Calculated properties

Compound	Symmetry	Case	measured	Functional	Remark	Result
cubic barium yttrium oxide	#227	-	-	optB88-vdW	-	computed band gap 3.39 eV
cubic Sc-Nb-Ru-Fe compound ScNbRuFe	#216	-	-	HSE06	-	volume 15.1 Å³/atom
trigonal CsGeAs	#156	-	-	PBEsol	-	bulk modulus 33 GPa
trigonal Li$_{2}$CaO$_{2}$ (lithium calcium oxide)	#164	-	-	PBEsol	-	computed band gap 4.60 eV
cubic Mg-Hf-Pd compound MgHfPd$_{2}$	#225	+1% biaxial strain in the (111) plane	-	LDA	-	computed band gap 0.00 eV
orthorhombic Hf-Pb compound Hf$_{3}$Pb	#63	-	-	PBEsol	-	lowest optical phonon at the zone centre (negative if imaginary) 53.61 cm⁻¹
triclinic Y$_{2}$W$_{2}$O$_{9}$ (yttrium tungsten oxide)	#2	-	-	HSE06	-	computed smallest direct gap 4.435 eV
rhombohedral LaY$_{3}$O$_{6}$ (lanthanum yttrium oxide)	#146	-	-	SevenNet-0 (machine-learned potential)	-	volume 15.6 Å³/atom
aluminum nitride	-	-2.25% biaxial strain in the (11-20) plane, other dimensions held	-	r2SCAN	-	mean distance to the nearest neighbour 1.857 Å; shortest distance from Al to its first shell of neighbours 1.857 Å; longest distance from Al to its first shell of neighbours 1.870 Å
rhombohedral Cs$_{2}$RbNi$_{3}$H$_{9}$ (cesium rubidium nickel hydride)	#166	-	-	PBEsol	-	density of states within about 0.4 eV of the Fermi level 0.248 states/eV per atom; shear modulus (Hill average) 23.21 GPa; Young's modulus (Hill average) 57.93 GPa; elastic constant C11 69.17 GPa; elastic constant C12 27.51 GPa; elastic constant C13 14.39 GPa
monoclinic Ga$_{2}$Se$_{2}$S	#8	-	-	PET-OMAD-S+D3(BJ) (machine-learned potential)	without LO-TO splitting	highest zone-center phonon 344 cm-1
orthorhombic VPtSi (vanadium platinum silicide)	#62	-	-	MGGAC	not the ground state	computed band gap 0.00 eV
Mo5Ge2Si3	P4/mmm	-	-	PBEsol	-	bulk modulus 215 GPa
orthorhombic Al$_{2}$GaBAs$_{4}$	#25	-	-	HSEsol	doubtful	electron effective mass 0.22 m_e
tetragonal Sc-Hf-Ag compound Sc$_{2}$HfAg	#123	-	-	PBEsol	-	shear modulus (Hill average) 41.62 GPa; Young's modulus (Hill average) 107.3 GPa; elastic constant C11 148.8 GPa; elastic constant C12 37.33 GPa; elastic constant C13 68.89 GPa; elastic constant C33 115.0 GPa
orthorhombic Ag$_{2}$CdSnS$_{2}$Se$_{2}$	#42	-	-	SevenNet-l3i5 (machine-learned potential)	-	bulk modulus 46 GPa
delafossite silver aluminate	#166	at 3 GPa	-	PBEsol	-	elastic constant C33 531.3 GPa; elastic constant C44 18.93 GPa; Poisson's ratio (Hill average) 0.342
orthorhombic GeSi$_{2}$	#74	+0.5% uniaxial strain along [010]	-	LDA	-	energy relative to the unstrained cell 0.226 meV/atom; uniaxial stress, positive in tension 0.759 GPa
orthorhombic Au$_{2}$GeTe$_{3}$	#44	-	-	PET-OMat-S (machine-learned potential)	-	formation energy -0.07 eV/atom
10H-silicon carbide	#156	-0.5% uniaxial strain along [0001]	unstrained SiC (10H, P3m1): a = 3.08, c = 25.18 Å; unstrained SiC (6H, P63mc): density = 3.211 g/cm³ (theoretical full density)	r2SCAN	-	lattice constant a 3.079 Å; lattice constant c 25.06 Å; density 3.236 g/cm³; mean distance to the nearest neighbour 1.882 Å; shortest distance from Si to its first shell of neighbours 1.881 Å; longest distance from Si to its first shell of neighbours 1.887 Å
BaMgGaSn2	I-4m2	-	-	SevenNet-0 (machine-learned potential)	without LO-TO splitting	highest zone-center phonon 186 cm-1
trigonal Ba-Sr-Ag-Ga compound BaSrAg$_{2}$Ga$_{2}$	#164	-	-	MACE-MPA-0 (machine-learned potential)	-	shear modulus (Hill average) 15.42 GPa; Young's modulus (Hill average) 39.84 GPa; elastic constant C11 62.96 GPa; elastic constant C12 26.42 GPa; elastic constant C13 25.22 GPa; elastic constant C33 30.56 GPa
Rh5Ag	P4/mmm	at 4 GPa	-	SG4	-	density of states within about 0.2 eV of the Fermi level 1.269 states/eV per atom
PtSe2I6	P-1	-	-	HSE06+D3(BJ)	-	electron effective mass 0.17 m_e